DFT results

Q: What does hybrid DFT (HSE06) give for a (100)-oriented surface of tetragonal LaPtGa3 (I4mm, no. 107) (d_slab = 10.8 Å) (remark: doubtful: it includes the strain energy of another functional's geometry)?
A: The surface energy is 1.2 J/m2.

Task: estimate the DFT (PBEsol) result for the (110) surface of ScZr4Cu (P4/mmm) (6.7 Å film).
Answer: surface energy 1.6 J/m2

Task: estimate the DFT (PBEsol) result for the (001) surface of La2GaTe (Cmcm) (17.4 Å film).
Answer: surface energy 0.9 J/m2

Q: What does hybrid DFT (HSE06) give for a (010)-oriented surface of monoclinic Au6Ag2In (C2/m, no. 12) (d_slab = 8.3 Å) (remark: doubtful: it includes the strain energy of another functional's geometry)?
A: The surface energy is 0.9 J/m2.

Q: What does DFT (LDA) give for a (100)-oriented surface of orthorhombic ScTaO4 (Pmn21, no. 31) (d_slab = 7.8 Å) (remark: doubtful: it includes the strain energy of another functional's geometry)?
A: The surface energy is 0.7 J/m2.

Task: estimate the WC result for a (110)-oriented surface of tetragonal ZnO (I4/m, no. 87) (d_slab = 17.4 Å) (remark: doubtful: it includes the strain energy of another functional's geometry).
Answer: surface energy 0.6 J/m2

Q: What does DFT (r2SCAN) give for a (010)-oriented surface of monoclinic BaScCuTe3 (P21/m, no. 11) (d_slab = 8.5 Å)?
A: The surface energy is 0.4 J/m2.

Q: What does DFT (PBEsol) give for a (100)-oriented surface of orthorhombic Y3GaSi3 (Imm2, no. 44) (d_slab = 9.7 Å)?
A: The surface energy is 1.4 J/m2.

Task: estimate the DFT (PBEsol) result for the (100) surface of LaIrGa3 (I4mm) (4.3 Å film).
Answer: surface energy 1.3 J/m2

Task: estimate the MACE-MPA-0 (machine-learned potential) result for a (010)-oriented surface of monoclinic Fe5Ni (C2/m, no. 12) (d_slab = 14.6 Å) (remark: not the ground state).
Answer: surface energy 2.4 J/m2

Task: estimate the SCAN result for a (001)-oriented surface of monoclinic GeSiO4 (P21/c, no. 14) (d_slab = 9.4 Å) (remark: doubtful: it includes the strain energy of another functional's geometry).
Answer: surface energy 2.0 J/m2

Task: estimate the BEEF-vdW result for the (110) surface of SiN2 (Pa-3) (7.9 Å film) (remark: doubtful: it includes the strain energy of another functional's geometry).
Answer: surface energy 4.4 J/m2